PdAuSn$_8$ [C222, orthorhombic]; r2SCAN; density of states within about 0.2 eV of the Fermi level: 0.370 states/eV per atom
Ag4In2SnSb [Pmm2], at 4.5 GPa; PBE+D3; density of states within about 0.2 eV of the Fermi level: 0.376 states/eV per atom
CoSnS$_3$ [R3c, rhombohedral], without spin polarization; PBEsol; density of states within about 0.2 eV of the Fermi level: 0.545 states/eV per atom
NaLaRu$_2$O$_6$ [P4/mmm, tetragonal], using the NaLaSn$_2$O$_6$ cell parameters; optB88-vdW; density of states within about 0.2 eV of the Fermi level: 0.539 states/eV per atom; spin polarisation near the Fermi level: -1.45 %; largest spin moment on one atom: 1.123 μB
FeCo$_2$ [P$\bar{6}$m2, hexagonal], biaxial ε$_∥$ = +2.4%, (0001) plane; r2SCAN; density of states within about 0.2 eV of the Fermi level: 1.159 states/eV per atom; spin polarisation near the Fermi level: -78.12 %; largest spin moment on one atom: 2.690 μB
SrMn2BiO6 [I4mm], spins ferromagnetic; PBEsol; density of states within about 0.2 eV of the Fermi level: 0.121 states/eV per atom; spin polarisation near the Fermi level: 93.32 %; largest spin moment on one atom: 3.146 μB
CdB$_2$CGe [Pmn2$_1$, orthorhombic]; PBEsol; density of states within about 0.2 eV of the Fermi level: 0.189 states/eV per atom
RuIr$_2$Co [C2/m, monoclinic], biaxial ε$_∥$ = +1.6%, (001) plane; TPSS; density of states within about 0.2 eV of the Fermi level: 1.142 states/eV per atom; mean Fermi velocity: 4.157 10⁵ m/s; spin polarisation near the Fermi level: -11.36 %; largest spin moment on one atom: 1.367 μB